1. Ge3SeTe2 (space group Pmmn): r²SCAN hole eff. mass (directional harmonic avg.) 0.118 m0
2. TlLaS2 (space group R-3m, #166), in the unit cell of LaTlSe2: LDA hole eff. mass (directional harmonic avg.) 0.430 m0
3. Cd6S2SeTe3 (space group P3m1, #156), under uniaxial strain of +1% in the [0001] direction: Stillinger-Weber (force field) atomic volume 29.8 Å³/atom
4. CrTaNbN3 (space group P3m1): HSE calculated electronic band gap 0.00 eV
5. Co2CrGe (space group P4/mmm, #123), -1.6% (110) biaxial strain: PET-OMat-S (machine-learned potential) atomic volume 11.7 Å³/atom
6. CsSe3Cl (space group R3m, #160): AM05 (remark: doubtful) m_e* 2.34 m0
7. PdPtFe2 (space group Pmmm, #47): WC total magnetic moment per atom 1.61 μB/atom
8. Si3CO8 (space group C2): HSE (remark: doubtful) hole eff. mass (directional harmonic avg.) 4.330 m0
9. Bi2Fr9Sb (space group Immm, #71), (010) biaxial strain, ε_∥ = -2.25%, ε_⊥ = 0: HISS+SOC (remark: doubtful: the gap is so narrow that the bands may be crossed or inverted) calculated E_g^dir 0.315 eV
10. K3SbO4 (space group Imm2): r²SCAN atomic volume 22.7 Å³/atom
11. Ru4WMo5 (space group P4/mmm, #123): LDA calculated electronic band gap 0.00 eV
12. AlAuBaF6 (space group P312, #149), under an applied pressure of 1.5 GPa: HSE lattice constant a 5.793 Å, lattice parameter c 5.029 Å, crystallographic density D_x 5.400 g/cm^3, mean nearest-neighbor separation 1.974 Å, average Au-site bond length (6 nearest neighbors) 2.456 Å
13. CoLuF5 (space group C2/c, #15): SOGGA total magnetic moment per atom 0.43 μB/atom
14. In5Sb3S3 (space group Pmm2, #25), in the unit cell of In5As3S3: r²SCAN mean nearest-neighbor separation 2.527 Å, average Sb-site bond length (4 nearest neighbors) 2.718 Å
15. C2I4O2Pt2 (space group C2/c, #15), under an applied pressure of 1 GPa: rev-vdW-DF2 calculated electronic band gap 1.25 eV
16. Fe9Co2Pt (space group P4/mmm): HSE calculated electronic band gap 0.00 eV